DFT results

low-density amorphous InGaZnO4 (4.75 g/cm³), In atom (bonded to 5 O; to 4 O without the defect; 3.06 Å from the defect) at interstitial H (charge +1; as a hydroxyl; nearest metals Zn at 2.6 Å, Zn at 2.6 Å and In at 3.1 Å); HSE06 on r2SCAN geometries (remark: such values missed their lab check, which had only other elements; a learned potential made the glass); quadrupole coupling C_Q of ¹¹⁵In -339 MHz